| crystal | space group | case | theory | net spin moment [μ_B/atom] |
|---|---|---|---|---|
| O'3-NaNiO2 | C2/m | (100) surface, 10.1 Å film | r2SCAN | 0.25 |